Simulation summary

Calculations on a sheet of Zr2S2TeSe with PBEsol yield an average nearest-neighbor distance ⟨dNN⟩ of 2.607 Å, a vertical distance between the top and bottom atoms of 3.781 Å, a length of lattice vector a of 7.442 Å, a cell length b of 7.448 Å, a mean separation ⟨d⟩ between selenium and its 3 closest neighbors of 2.685 Å and a mean separation ⟨d⟩ between tellurium and its 3 closest neighbors of 2.905 Å.
Calculations on TiSnSe₄ (space group P3̄m1) with r²SCAN+rVV10 yield a heat of formation of -0.85 eV atom⁻¹.
With PBEsol, we obtain for silver-site gold (Au_{Ag}) in rocksalt AgCl (space group Fm3̄m) (1/16 substitution) (remark: doubtful) a ΔE_sub of 1.11 eV.
Calculations on a freestanding sheet of Janus SnSSe (layer count 1) with HSE06@PBE (remark: doubtful) yield a valence band maximum below the vacuum level of 6.77 eV.
With PET-OMAD-S (machine-learned potential), we obtain for a (112̄0)-oriented surface of NaBeAs (space group P6₃/mmc) (thickness t = 3.8 Å) a surface energy per unit area of 0.82 J/m2.
Calculations on MgHgIn₄S₈ (space group F4̄3m) with PET-MAD-S 1.6 (machine-learned potential) yield a cell volume per atom of 22.9 Å^3/atom.
With r²SCAN, we obtain for a (0001)-oriented surface of D019 Fe₃Ga (space group P6₃/mmc) (thickness t = 8.2 Å) a net magnetic moment μ of 1.88 μ_B/atom.
Experimentally, V (Im-3m) has a plasma energy of 5.2 eV. Calculations on bcc V with r²SCAN yield a N(E) within ~0.4 eV of EF of 1.513 states/eV per atom, an isotropically averaged Drude plasma energy of 8.423 eV and a ρ × λ (directional average) of 3.449 10⁻¹⁶ Ω m².
With PBEsol, we obtain for a (010)-oriented surface of GeSi₃C (space group Cm) (thickness t = 3.5 Å) a surface energy per unit area of 1.05 J/m2.
With PBEsol, we obtain for Heusler ScCu2In (space group Fm-3m) a N(E) within ~0.2 eV of EF of 0.359 states/eV per atom and an average Fermi velocity of 6.011 10⁵ m/s.
Calculations on a neutral As-on-In antisite in CuPt-ordered InGaAs2 (space group R3m) (28-atom cell, from the pure elements) with PBEsol yield an E_form of 1.50 eV.
In experiments on C (graphite, P63/mmc), the vacancy formation energy is 7 eV (experimental estimate). Calculations on a neutral vacancy (V_{C}) in diamond (C) (54-atom supercell, referenced to the pure elements) with LDA (remark: doubtful: it includes the strain energy of another functional's geometry) yield an E_form of 6.37 eV.